With DFT-LDA, we obtain for Janus PtSSe (P3m1) (remark: doubtful) a D(E) averaged from about 0.2 eV below to about 0.2 eV above EF of 0.154 states/eV per atom.

Calculations on CuZnAsBr (R3m, no. 160) with DFT-LDA yield a D(E) averaged from about 0.2 eV below to about 0.2 eV above EF of 0.249 states/eV per atom and an average Fermi velocity of 6.745 10⁵ m/s.

Calculations on Cs2Rb (Fmmm) with GGA-PBEsol (remark: doubtful) yield a D(E) averaged from about 0.2 eV below to about 0.2 eV above EF of 1.070 states/eV per atom.

Calculations on YAuZn₄(11-20) surface (P6/mmm, no. 191) (6.6 Å film) with GGA-PBE (remark: doubtful) yield a D(E) averaged from about 0.2 eV below to about 0.2 eV above EF of 0.622 states/eV per atom.

With WC, we obtain for PdNiSi₂(100) surface (P2₁, no. 4) (4.5 Å film) a D(E) averaged from about 0.2 eV below to about 0.2 eV above EF of 0.442 states/eV per atom.

With DFT-LDA, we obtain for RuNiAl₄(11-20) surface (R-3m, no. 166) (6.1 Å film) a D(E) averaged from about 0.2 eV below to about 0.2 eV above EF of 0.521 states/eV per atom.

Calculations on PtCuAl₃(11-20) surface (P3m1, no. 156) (8.5 Å film) with DFT-LDA yield a D(E) averaged from about 0.2 eV below to about 0.2 eV above EF of 0.308 states/eV per atom.

With RPBE, we obtain for a (111) film of Rh (about 11 Å thick, with Cu for the outermost Rh) a D(E) averaged from about 0.2 eV below to about 0.2 eV above EF of 1.206 states/eV per atom.

With DFT-LDA, we obtain for MgSnS₂(110) surface (P4/mmm, no. 123) (8.4 Å film) (remark: doubtful) a D(E) averaged from about 0.2 eV below to about 0.2 eV above EF of 0.049 states/eV per atom.

Calculations on ZrSeTe (P3m1, no. 156) with PBE+D3(BJ) yield a D(E) averaged from about 0.2 eV below to about 0.2 eV above EF of 0.258 states/eV per atom and an average Fermi velocity of 4.199 10⁵ m/s.

With DFT-LDA, we obtain for body-centered cubic Mo a D(E) averaged from about 0.2 eV below to about 0.2 eV above EF of 0.587 states/eV per atom and an average Fermi velocity of 8.346 10⁵ m/s.

With DFT-LDA, we obtain for CoNiAl₂(110) surface (P4/mmm, no. 123) (4.1 Å film) a D(E) averaged from about 0.2 eV below to about 0.2 eV above EF of 0.803 states/eV per atom and a maximum atom-resolved spin moment of 0.000 μB.

With GGA-PBE, we obtain for a (110) film of CoSi2 (about 10 Å thick) a D(E) averaged from about 0.2 eV below to about 0.2 eV above EF of 0.483 states/eV per atom.

Calculations on WP₂(010) surface (Cmc2₁, no. 36) (11.2 Å film) with GGA-PBEsol yield a D(E) averaged from about 0.2 eV below to about 0.2 eV above EF of 0.391 states/eV per atom.

With PW91, we obtain for orthorhombic PdSi(100) surface (11.2 Å film) a D(E) averaged from about 0.2 eV below to about 0.2 eV above EF of 0.418 states/eV per atom.

Calculations on the (001) surface of RuPd2NiGe2 (P-4m2) (19.2 Å film) with DFT-LDA yield a D(E) averaged from about 0.2 eV below to about 0.2 eV above EF of 0.850 states/eV per atom.

Calculations on MoGeSi(110) surface (I4mm, no. 107) (11.5 Å film) with optB88-vdW yield a D(E) averaged from about 0.2 eV below to about 0.2 eV above EF of 0.522 states/eV per atom.

With r2SCAN meta-GGA, we obtain for CuAl₃(010) surface (R-3m, no. 166) (8.4 Å film) (remark: doubtful) a D(E) averaged from about 0.2 eV below to about 0.2 eV above EF of 0.335 states/eV per atom.

Calculations on MoP (P63/mmc) with GGA-PBEsol yield a D(E) averaged from about 0.2 eV below to about 0.2 eV above EF of 0.427 states/eV per atom and an average Fermi velocity of 6.031 10⁵ m/s.

With GGA-PBEsol, we obtain for PdSe(10-10) surface (P6₃/mmc, no. 194) (13.3 Å film) a D(E) averaged from about 0.2 eV below to about 0.2 eV above EF of 0.533 states/eV per atom.

Calculations on PtNiAl₃(11-20) surface (P3m1, no. 156) (6.2 Å film) with GGA-PBE yield a D(E) averaged from about 0.2 eV below to about 0.2 eV above EF of 0.488 states/eV per atom.

With vdW-DF2, we obtain for WMoO₅(010) surface (Amm2, no. 38) (9.3 Å film) a D(E) averaged from about 0.2 eV below to about 0.2 eV above EF of 0.324 states/eV per atom.

With DFT-LDA, we obtain for NbPt2 (Immm) a D(E) averaged from about 0.2 eV below to about 0.2 eV above EF of 0.532 states/eV per atom and an average Fermi velocity of 6.275 10⁵ m/s.

Calculations on ThCr2Si2-type BaPd₂As₂(100) surface (8.9 Å film) with GGA-PBEsol yield a D(E) averaged from about 0.2 eV below to about 0.2 eV above EF of 0.390 states/eV per atom.

With GGA-PBEsol, we obtain for the (010) surface of Ti3CrN4 (C2/m) (4.4 Å film) a D(E) averaged from about 0.2 eV below to about 0.2 eV above EF of 0.551 states/eV per atom, an electron spin polarization in an energy window around EF of 15.39 % and a maximum atom-resolved spin moment of 1.317 μB.

Calculations on CoNi2Si6 (Immm) with GGA-PBEsol yield a D(E) averaged from about 0.2 eV below to about 0.2 eV above EF of 0.142 states/eV per atom.

With rSCAN, we obtain for LiAg₂Ge(110) surface (Fm-3m, no. 225) (11.4 Å film) a D(E) averaged from about 0.2 eV below to about 0.2 eV above EF of 0.213 states/eV per atom.

With GGA-PBE, we obtain for CaFeCoP₂ (I-4m2, no. 119) a D(E) averaged from about 0.2 eV below to about 0.2 eV above EF of 0.548 states/eV per atom.

Calculations on tetragonal YC₂(100) surface (3.6 Å film) with DFT-LDA (remark: doubtful) yield a D(E) averaged from about 0.2 eV below to about 0.2 eV above EF of 0.342 states/eV per atom.

Calculations on a (110) film of YPtCd (about 8 Å thick, with Zn for the outermost Cd) with GGA-PBEsol yield a D(E) averaged from about 0.2 eV below to about 0.2 eV above EF of 0.614 states/eV per atom.

Calculations on a (110) film of FeAl (about 8 Å thick, with Ti for the outermost Al) with DFT-LDA yield a D(E) averaged from about 0.2 eV below to about 0.2 eV above EF of 1.112 states/eV per atom, an electron spin polarization in an energy window around EF of -28.31 % and a maximum atom-resolved spin moment of 1.325 μB.

Calculations on Fe₂PtPd (Pmmm, no. 47) with GGA-PBE yield a D(E) averaged from about 0.2 eV below to about 0.2 eV above EF of 0.640 states/eV per atom, an average Fermi velocity of 4.444 10⁵ m/s, an electron spin polarization in an energy window around EF of -46.59 % and a maximum atom-resolved spin moment of 2.887 μB.